DFT results

| compound | system | theory | remark | isotropic ⁶⁹Ga hyperfine coupling [MHz] | principal ⁶⁹Ga hyperfine value (smallest in size) [MHz] | principal ⁶⁹Ga hyperfine value (middle in size) [MHz] | principal ⁶⁹Ga hyperfine value (largest in size) [MHz] |
|---|---|---|---|---|---|---|---|
| amorphous GaZnO_x (Ga/Zn = 1/1) | Ga atom (neighbours O at 1.84, 1.86 and 1.96 Å; H at 1.55 Å; nearest metal Ga at 3.12 Å; 1.55 Å from the defect) at an O vacancy holding one H (charge 0; as H on metal; the missing O was bonded to 2 Ga and 1 Zn; nearest metals Ga at 1.8 Å, Ga at 1.8 Å, Ga at 3.5 Å, Zn at 3.6 Å and Zn at 3.6 Å) | DFT-r2SCAN | not checked against measurements; a learned potential made the glass; this method's Ga and In couplings were 30 to 70% too small in two measured radicals; the isotropic part lacks core polarization; this form is never the stable one in HSE06 | 167 | 152 | 153 | 198 |
| amorphous-phase Ga₂O₃ | Ga atom (neighbours O at 1.79, 1.83, 1.86 and 2.02 Å; nearest metal Ga at 2.82 Å; 2.17 Å from the defect) at an O vacancy (charge +1; the missing O was bonded to 3 Ga; nearest metals Ga at 1.9 Å, Ga at 2.2 Å, Ga at 3.1 Å, Ga at 3.1 Å and Ga at 3.2 Å) | LAK on r²SCAN geometries | not checked against measurements; a learned potential made the glass; the isotropic part lacks core polarization; this form is never the stable one in HSE06 | 78.9 | 72.9 | 73.3 | 90.5 |
| amorphous GaZnO_x (Ga/Zn = 5/1) | Ga atom (neighbours O at 1.87, 1.88 and 1.91 Å; nearest metal Zn at 2.96 Å; 1.92 Å from the defect) with the most spin in its sphere at an O vacancy holding one H (charge 0; as H on metal; the missing O was bonded to 2 Ga and 2 Zn; nearest metals Zn at 1.8 Å, Ga at 1.9 Å, Ga at 2.0 Å, Zn at 2.2 Å and Ga at 3.3 Å) | HSE06 on r²SCAN geometries | not checked against measurements; a learned potential made the glass; it may ionize in a larger cell; this method's Ga and In couplings were 30 to 70% too small in two measured radicals; the isotropic part lacks core polarization; this form is never the stable one in HSE06 | 3997 | 3924 | 3925 | 4142 |
| amorphous Ga-Zn oxide (Ga:Zn = 1:5) | Ga atom (neighbours O at 1.82, 1.84, 1.87 and 1.90 Å; nearest metal Zn at 2.77 Å; 4.67 Å from the defect) at an O vacancy holding one H (charge 0; as H on metal; the missing O was bonded to 1 Ga and 2 Zn; nearest metals Zn at 1.6 Å, Ga at 1.9 Å, Zn at 1.9 Å, Zn at 3.1 Å and Zn at 3.5 Å) | DFT-r2SCAN | not checked against measurements; a learned potential made the glass; it may ionize in a larger cell; this method's Ga and In couplings were 30 to 70% too small in two measured radicals; the isotropic part lacks core polarization; this form is never the stable one in HSE06 | 83.8 | 81.1 | 81.2 | 89.2 |